single Ni impurity atom in a bond-switched amorphous SiO2 network at ordinary density, total cell charge -1, mean over cells of the lowest-energy site by r²SCAN (remark: the glass is a bond-switching model) -> QB(Ni) 0.17 e, total spin magnetic moment 1 μ_B
RhAl (Pm-3m), nickel on an aluminum site at an antiphase domain boundary lying on (110), R = 1/2[1-11], after in-plane sliding away from the ideal structure by r²SCAN -> Q_Bader(Ni), site nearest the fault plane 0.08 e, nearest-neighbour distance of Ni at the site closest to the fault plane 2.529 Å, Bader charge of Ni far from the fault 0.16 e, dNN(Ni) far from the fault 2.596 Å, ΔV_rel at a site remote from the fault plane -2.0 Å3
Ta4N3 (I4/mmm), Ta-site Ni (Ni_Ta), ordered-vacancy NaCl-type structure, most stable of the symmetry-inequivalent sites by r²SCAN -> net Bader charge of nickel -0.09 e, Ni site moment, m(Ni) 0 μ_B, relaxation volume -1.2 Å3, shortest nickel-nitrogen distance 2.36 Å, shortest nickel-tantalum distance 2.57 Å
added Ni atom in a-Y2Si2O7, net charge 0, mean of the cells by r²SCAN (remark: a learned potential made the glass) -> Bader charge of Ni in the initial state of the migration 0.14 e, total magnetisation at the starting point of the migration path 0.0 μ_B, distance from Ni to its nearest atom at the start of migration 1.88 Å, deformation energy of the glass, initial site of the hop 3.55 eV
Ru2Al3 (I4/mmm), vacancy-mediated Ni diffusion, substituting for Al, as a complex with a vacant Al site by r²SCAN -> Bader charge on Ni in the most stable configuration -0.70 e, Ni magnetic moment in the lowest-energy configuration 0.71 μ_B, ground-state relaxation volume -9.9 Å3, d_min(Ni-Al) in the lowest-energy configuration 2.52 Å, d_min(Ni-Ru) in the lowest-energy configuration 2.53 Å
added Ni atom in a-LaAlO3, total cell charge +2, mean over cells of the lowest-energy site by r²SCAN (remark: a learned potential made the glass) -> QB(Ni) 1.10 e, total spin magnetic moment 1 μ_B
added nickel atom in amorphous SiO2 with OH/Si = 1/6, total cell charge +1, mean over cells of the lowest-energy site by r²SCAN (remark: the glass is a bond-switching model) -> QB(Ni) 0.77 e, total spin magnetic moment 1 μ_B
bare NiSi(010), in the setting Pnma, whose b is the shortest axis, surface Ni atom (bonded to 4 Si, and to C and Zn of the adsorbate; 0.3 Å above the adsorbate-free surface's top heavy atom) beside intact adsorbed ZnEt2, coverage 0.44 per nm² by r2SCAN on r2SCAN+rVV10 geometries (remark: the thin slab distorts; the surface is metastable, as it has a lower form; at best metastable, as a reacted form is lower) -> net Bader charge of the nickel atom in the ground state -0.32 e, Ni Bader charge (core-hole state, incl. hole charge) 0.02 e